| compound | space group | theory | result |
|---|---|---|---|
| C6H18Cl4P2Si | P2_1/c, #14 | r2SCAN+rVV10 | conduction-band density-of-states effective mass 9.9 mₑ; effective density of states in the conduction band at 300 K 7.8e+20 cm⁻³; energy separation to the next conduction band 0.00 eV; effective mass of holes 46 mₑ; hole DOS effective mass 24 mₑ; effective density of states in the valence band at 300 K 2.9e+21 cm⁻³ |
| CsCuPS4 | I4/mcm, #140 | r2SCAN+rVV10 | conduction-band density-of-states effective mass 9.5 mₑ; effective density of states in the conduction band at 300 K 7.4e+20 cm⁻³; gap to the next-higher conduction band in the same spin channel 0.00 eV; effective mass of holes 5.0 mₑ; hole DOS effective mass 9.6 mₑ; effective density of states in the valence band at 300 K 7.5e+20 cm⁻³ |